crystal & symmetry & functional & B$_0$ [GPa] & measured \\
\hline
hcp Ag & P63/mmc & PBEsol & 117 & Ag (fcc, Fm-3m): bulk modulus = 100.7 GPa \\
CdIn$_4$As$_4$Se & R3m, #160 & PET-MAD-S 1.6 (machine-learned potential) & 54 & - \\
AgCu$_5$ intermetallic & Pmmm, #47 & EAM (force field) & 119 & - \\
SrGa$_2$Bi intermetallic & P4/mmm, #123 & HSE06 & 36 & - \\
TiGeO$_4$ & Cmmm, #65 & PBEsol & 227 & - \\
MnCoNiCd & F-43m & PBEsol & 160 & - \\
ordered CdS$_{0.75}$Te$_{0.25}$ & Pmn2$_1$, #31 & Stillinger-Weber (force field) & 56 & - \\
LiCa$_2$AgF$_6$ (lithium calcium silver fluoride) & R3, #146 & PET-MAD-S 1.6 (machine-learned potential) & 58 & - \\